HSE06 hybrid DFT predicts that a P<sub>Al</sub> center in alpha-Al<sub>2</sub>O<sub>3</sub> (space group #167) (ground-state structure at each charge state q) (remark: not checked against measurements) has a hydrostatic strain-induced shift in formation energy for charge state q = 0 at ΔV/V = -1.5% of 177 meV, a hydrostatic strain-induced shift in formation energy for charge state q = 0 at ΔV/V = +1.5% of -178 meV, an E<sub>form</sub>(ε<sub>biax</sub> = -2%) − E<sub>form</sub>(ε<sub>biax</sub> = 0), (001) plane, q = 0 of 122 meV, an E<sub>form</sub>(ε<sub>biax</sub> = +2%) − E<sub>form</sub>(ε<sub>biax</sub> = 0), (001) plane, q = 0 of -168 meV, a formation energy relative to the unstrained crystal at -1% strain under [100] uniaxial stress, defect charge 0 of 23 meV and a formation energy relative to the unstrained crystal at +1% strain under [100] uniaxial stress, defect charge 0 of -28 meV.
ωB97M-V/SMD//B3LYP-D4 gives the Ta<sub>2</sub>O<sub>5</sub> model cluster TaO(OH)<sub>2</sub>-OTaO(OH)<sub>2</sub> at the second intermediate of its tantalum–oxygen bond cleavage by H<sub>3</sub>PO<sub>4</sub> in aqueous medium (3 further explicit waters, etchant at 1 mol/L, a path on which the metal first binds the new group; at this point: with the bond whole and a new group other than water on the metal) a Ta(central)–O(leaving) Wiberg index of 0.44, an IAO partial charge of the central Ta of 2.01 e and a partial charge on the leaving oxygen from intrinsic atomic orbital analysis of -0.81 e.